Crystal, Symmetry, Case, Theory, Computed band gap [eV]
TiSnSSe3, Cm, -1% (100) biaxial strain, HSE06+D3(BJ), 0.0
Pb2SnO4, I4/mmm, pressurized to 3 GPa, AM05, 2.1
ordered GaTe0.5S0.5, P-3m1, -, HSE06+D3, 0.7
Au7Ni, I4/mmm, -, HSE, 0.0